Au-Ag-In-Sn compound Au2AgIn2Sn [P-4m2] by LAK -> DOS within ~0.2 eV of EF 0.346 states/eV per atom
La-Pt compound La2Pt [I4/mcm], fixed La2Ni cell by MS0 -> DOS within ~0.2 eV of EF 0.971 states/eV per atom
Mo2CSi [Imm2] by hybrid DFT (HSE06) (remark: doubtful: the cells may differ in a second way, such as a distortion that only some of them made, so their differences needn't come from the stated change) -> DOS within ~0.2 eV of EF 0.427 states/eV per atom, average vF 4.869 10⁵ m/s
Zr-Pd-Cu-Al compound Zr2PdCu3Al2 [P3m1] by DFT (LDA) -> DOS within ~0.2 eV of EF 0.419 states/eV per atom
Zr2PdH2 (zirconium palladium hydride) [I4/mmm] by vdW-DF2 -> DOS within ~0.2 eV of EF 0.752 states/eV per atom
CoNiGeSi3 [R3m], uniaxial strain ∥ [0001]: +1.6% by revTPSS -> DOS within ~0.2 eV of EF 0.203 states/eV per atom
Nb2W2CN3 [Pm] by hybrid DFT (HSE06) -> DOS within ~0.2 eV of EF 0.191 states/eV per atom
Ba-Cd-Ag compound Ba2Cd3Ag [R-3m], fixed Ba2Mg3Ag cell by rVV10 -> DOS within ~0.2 eV of EF 0.906 states/eV per atom
PuCl3 (plutonium chloride) [P63/m], biaxially strained by +1.5% in the (0001) plane by DFT (r2SCAN) (remark: doubtful) -> DOS within ~0.2 eV of EF 1.241 states/eV per atom, spin polarization around the Fermi energy 100 %
Nb-Cu-Sn compound Nb4CuSn [I422] by AM05 -> DOS within ~0.2 eV of EF 0.800 states/eV per atom
Ta-W-Nb compound TaW5Nb2 [I4/mmm], fixed TaW5Mo2 cell by hybrid DFT (HSE06) -> DOS within ~0.2 eV of EF 0.409 states/eV per atom
Au-Cu-Ga compound AuCuGa4 [P4/mmm] by vdW-DF-cx -> DOS within ~0.2 eV of EF 0.301 states/eV per atom